DFT results

With r2SCAN+U, we obtain for monoclinic Mn3OF4 in C2/c a volume per atom of 12.9 Å³ per atom.
Calculations on MnFeO2 in I-42d with r2SCAN+U yield a volume per atom of 12.8 Å³ per atom.
With r2SCAN, we obtain for triclinic Cs2Cd3Nb2S9 in P1 a volume per atom of 29.5 Å³ per atom.
With r2SCAN+rVV10, we obtain for orthorhombic Y3Th3O4Te10 in Amm2 (non-spin-polarized) a volume per atom of 24.7 Å³ per atom.